Calculated properties

| crystal | case | method | remark | binding energy of the Ag 3d5/2 photoemission line (zero at the Fermi level, calibrated using one measured line) [eV] | ΔE_B(Ag 3d5/2) relative to the substrate line [eV] | Ag 3d5/2 core-level shift excluding final-state screening, relative to the same line of the substrate [eV] | final-state term of ΔE_B(Ag 3d5/2) relative to the substrate peak [eV] |
|---|---|---|---|---|---|---|---|
| bare Ag(111) | surface Ag atom (bonded to 9 Ag, and to O of the adsorbate; level with the adsorbate-free surface's top heavy atom) beside the adsorbed product of the step MoO2Cl2 → MoO2Cl* + Cl*, coverage 0.87 per nm² | r2SCAN ΔSCF on r2SCAN+rVV10 geometries | its lab check passed, but had no case like this; the product may have lower forms | 368.18 | -0.14 | -0.16 | 0.02 |